DFT results

Mo(110) (clean surface), reaction SiMe2(nOct)(NMe2) → SiMe2(nOct)* + NMe2* (SiMe2(nOct)(NMe2) = (dimethylamino)dimethyl(octyl)silane), 1.54 nm² surface unit cell | r²SCAN+rVV10 (remark: not checked against measurements) | reaction energy (from the separated reactants to the adsorbed products, with the surface annealed) -2.70 eV
free pair of neutral zinc and krypton atoms, lowest-energy state found, with respect to the isolated atoms | scalar-relativistic PBE0 (remark: not checked against measurements) | interaction energy (0.25 Å apart) 10944.1 eV | interaction energy (0.3 Å apart) 7141.8 eV | interaction energy (0.35 Å apart) 4736.4 eV | interaction energy (0.4 Å apart) 3294.9 eV | interaction energy (0.45 Å apart) 2368.4 eV | interaction energy (0.5 Å apart) 1724.7 eV